DFT results

| crystal | space group | system | theory | remark | computed Eg [eV] | measured |
|---|---|---|---|---|---|---|
| SrSn₅ | P6/mmm, No. 191 | on the lattice of SrIn5 | SOGGA11 | - | 0.00 | - |
| Ga₇NP₆ | R3m, No. 160 | - | TASK | - | 0.42 | - |
| W2Co3Al | Cmmm | -1.2% biaxial strain in the (001) plane | HSE06 | - | 0.00 | - |
| Ba₂N₂F | C2/c, No. 15 | - | HSE06 | doubtful: a missing or small moment may come from starting with too little spin, or none | 0.00 | - |
| Mg₂BeZnSe₄ | I4̄2m, No. 121 | - | PBEsol | - | 2.20 | - |
| Mo₄ZnSiC₂ | P6̄m2, No. 187 | - | r2SCAN | - | 0.00 | - |
| silicon carbide | Imm2, No. 44 | - | PBEsol | doubtful: the gap is so narrow that the bands may be crossed or inverted | 0.14 | SiC (phase not stated): band gap 3.23 eV (one of several polytypes) |
| CaCN2 | P63/mmc | - | HSE06 | - | 4.81 | - |
| Ga₄N₂PAs | R3m, No. 160 | on the lattice of Al4N2PAs | HSE06 | - | 0.00 | - |
| SrCa3O4 | Pm-3m | - | OFR2 | - | 3.47 | - |
| YTaSb | P4/nmm, No. 129 | on the lattice of YHfSb | HSE06 | - | 0.00 | - |
| Mg2TeO5 | Cmcm | - | HSE06 | - | 4.11 | - |
| ordered Cs₀.₅K₀.₅Br₀.₅I₀.₅ | R3m, No. 160 | +2% uniaxial strain along [0001] | DD-r2SCANH | - | 6.49 | - |
| MgLaCuAu | R3m, No. 160 | - | HSE06 | - | 0.00 | - |
| ScRhZn₄ | F4̄3m, No. 216 | - | sX-LDA | - | 0.27 | - |
| Ta4Nb2Mo | Cmmm | - | rSCAN | - | 0.00 | - |
| NbWSi | Fmmm | - | HSE06 | - | 0.00 | - |
| Ga₂GeSe | I4̄2d, No. 122 | - | DD-r2SCANH | - | 1.21 | - |
| LaLuCu2O2Se2 | P4mm | on the lattice of LaLuCu2O2Te2 | HSE06 | - | 1.59 | - |
| Rb₆OPo₂ | P3̄m1, No. 164 | - | rev-vdW-DF2 | - | 0.96 | - |
| LaSc₂Ga₂N₅ | R3̄m, No. 166 | - | DD-r2SCANH | - | 1.19 | - |
| Ga₃Bi₃TeSe₅ | Cm, No. 8 | - | r2SCAN+SOC | - | 0.00 | - |
| ZrWN | P31m, No. 157 | on the lattice of TiWN | HSE06 | - | 0.00 | - |
| Sc₂YAl₂N₅ | R3̄m, No. 166 | - | HSE06 | - | 1.47 | - |
| Ti₂HfC₃ | Immm, No. 71 | - | rMS-RPBEl | - | 0.00 | - |
| TaNbCN | Pmm2, No. 25 | on the lattice of TaWCN | HSE06 | - | 0.00 | - |
| CaVO₃ | R3c, No. 161 | on the lattice of CaNbO3 | PBEsol+DMFT | - | 0.00 | - |
| Mo₃S₄Se₂ | P3m1, No. 156 | on the lattice of Zr3S4Se2 | HSE06 | - | 0.00 | - |
| TaTi2SiC4 | P3m1 | -2.4% uniaxial strain along [0001] | PBEsol | - | 0.00 | - |
| GeSi₂ | P3̄m1, No. 164 | +1.5% biaxial strain in the (0001) plane | HSE06 | - | 1.03 | - |
| LiNa₂CuO₂ | I4/mmm, No. 139 | - | HSE06 | - | 3.34 | - |
| Zn₂AlBiO₆ | R3, No. 146 | - | PBEsol | - | 0.88 | - |